Formula & Space group & System & Functional & Work function Φ [eV] \\
\hline
hexagonal Fe$_{3}$Mn & P6$_{3}$/mmc, #194 & (10$\bar{1}$0)-oriented surface, top layer MnFe, then 2 Fe & r2SCAN meta-GGA & 4.42 \\
orthorhombic AlSc$_{5}$ & Cmmm, #65 & (001)-oriented surface, top layer 3 Sc, then Sc$_{2}$Al & r2SCAN meta-GGA & 3.38 \\
L12 Fe3Pt & Pm-3m & (110) surface, ending in 2 Fe over FePt & r2SCAN meta-GGA & 4.01 \\
Pd2TiIn & Fm-3m & (111) surface, ending in Ti over Pd & r2SCAN meta-GGA & 3.50 \\
orthorhombic Sn$_{4}$Cu$_{4}$Dy$_{3}$ & Immm, #71 & (001)-oriented surface, top layer Dy, then 2 Cu & r2SCAN meta-GGA & 2.96 \\
orthorhombic FeCu$_{5}$Y$_{2}$Ba$_{4}$O$_{14}$ & Cmmm, #65 & (130)-oriented surface, top layer O, then O and O & r2SCAN meta-GGA & 4.25 \\
cubic ordered Ge$_{0.125}$Si$_{0.875}$ & P$\bar{4}$3m, #215 & (110)-oriented surface, top layer GeSi$_{3}$, then 4 Si & r2SCAN meta-GGA & 5.13 \\
hexagonal BiSc$_{2}$Sb & P6$_{3}$/mmc, #194 & (10$\bar{1}$0)-oriented surface, top layer Bi (out of Sc$_{2}$Bi), then 2 Sc (out of Sc$_{2}$Bi) and 2 Sb & r2SCAN+rVV10 & 4.41 \\